| formula | case | theory | remark | E_TS − E(separated reactants) [eV] | activation energy from the adsorbed state [eV] | change in transition-state energy due to the inhibitor (inhibited − uninhibited, most favorable site on each) [eV] | reaction energy from the separated reactants to the adsorbed products [eV] | reaction energy from the separated reactants to the separated products [eV] |
|---|---|---|---|---|---|---|---|---|
| amorphous SiO2 with 4.1 OH per nm² | reaction Mo(CO)6 → Mo(CO)5* + CO at a full inhibitor layer of acetic acid (bound by AcOH + OH* → C2H3O2* + H2O; 3.4 per nm²), less one molecule per cell,, 1.45 nm² cell | optB88-vdW//r2SCAN+rVV10 | not checked against measurements; one patch of a glass that a learned potential made; the slab has a lower form | 0.51 | 1.28 | 0.36 | 0.22 | 0.47 |